DFT results

compound	case	theory	remark	result
bare Cu(100) surface	ordered monolayer of the thiol C10H5F17S (R-SH → RS* + ½ H2, R = 1H,1H,2H,2H-perfluorodecyl), coverage 2.63 molecules nm⁻², 1 per surface cell	r2SCAN+rVV10 on rev-vdW-DF2 geometries	this kind of calculation missed its lab check; without the metal adatoms that real thiolates bind; such changes were mostly too negative	overlayer-induced change in work function ΔW -0.98 eV
hydroxylated α-Al2O3(0001) (15.3 bridging OH/nm²)	ordered monolayer of the silanetriol C12H12O3Si (O-H* + R-Si(OH)3 → O-Si(OH)2R* + H2O, R = biphenyl-4-yl), coverage 5.11 molecules nm⁻², 2 per surface cell	rev-vdW-DF2	this kind of calculation missed its lab check; such changes were mostly too negative; the silanes aren't cross-linked	vacuum level shift ΔE_vac on coating, excluding band bending 1.01 eV